Calculated properties

| Compound | Space group | Functional | Remark | net magnetization [Bohr magnetons per atom] |
|---|---|---|---|---|
| MnP-type PtGe | Pnma | r²SCAN | - | 0.00 |
| orthorhombic CrRb₂O₄ | Pnma | r²SCAN | - | 0.00 |
| orthorhombic AlNd₃O₆ | Cmc2₁ | r²SCAN | 4f moments left out | 0.00 |
| MgAl2SnAs4 | I-42m | r2SCAN+rVV10 | - | 0.00 |
| rhombohedral Zn₃Co₂Ti₃ | R3̄m | r²SCAN | the magnetic order is undecided | 0.00 |
| Li7Cu5Mn12O32 | R3 | r2SCAN+U | - | 0.57 |
| cubic InNi₂O₄ | Fd3̄m | r²SCAN | - | 0.43 |
| monoclinic MnAs₂Se₄ | C2/m | r2SCAN+rVV10 | - | 0.00 |
| orthorhombic Tl₃Ba₇O₂ | Cmmm | r2SCAN+rVV10 | - | 0.05 |
| tetragonal GaTlTe₂ | I4/mcm | r²SCAN | - | 0.00 |
| orthorhombic MoHfO₄ | Cmmm | r²SCAN | the magnetic order is undecided | 0.33 |
| tetragonal NaZnO₃H₃ | P4₂bc | r2SCAN+rVV10 | - | 0.00 |
| orthorhombic RhTaGe | Pnma | r2SCAN+rVV10 | - | 0.00 |
| triclinic InCd₃AgS₅ | P1 | r²SCAN | - | 0.00 |
| cubic Al₇Cu₁₆Tm₆ | Fm3̄m | r²SCAN | 4f moments left out | 0.00 |
| rhombohedral Ti₂ScN₂ | R3̄m | r²SCAN | - | 0.00 |
| monoclinic FeAsTe | P2₁/c | r2SCAN+rVV10 | - | 0.00 |
| monoclinic Sn₃GeO₅ | P2₁ | r2SCANh | - | 0.00 |
| chalcopyrite GaInP₂ | - | HSE06+D3 | - | 0.00 |
| tetragonal Os₂Hf | I4₁/amd | r2SCAN+rVV10 | - | 0.00 |
| tetragonal Sr₃Ge₂O₇ | I4/mmm | HSE06 | - | 0.00 |
| orthorhombic Ga₇Fe₅Nd | Imm2 | r²SCAN | 4f moments left out | 0.92 |
| CaVO2 | C2/m | r2SCAN+U | the magnetic order is undecided | 0.00 |
| monoclinic FeNa₂F₅ | C2/c | r2SCAN+U | - | 0.00 |
| NaBaB12 | Fm-3m | r²SCAN | - | 0.00 |
| Mg2TaN2 | P-3m1 | r2SCAN+rVV10 | - | 0.00 |
| monoclinic SbO₅P | C2/c | HSE06 | - | 0.00 |
| xenotime TmPO₄ | - | r2SCAN+rVV10 | 4f moments left out | 0.00 |
| tetragonal Cu₂BaAs₂ | I4/mmm | r²SCAN | - | 0.00 |
| cubic AlTaOs₂ | Fm3̄m | r²SCAN | - | 0.00 |
| Cu2CdSnSeS3 | Cm | HSE06+D3 | - | 0.00 |
| Ag2BeSnS4 | I-4 | r2SCAN+rVV10 | - | 0.00 |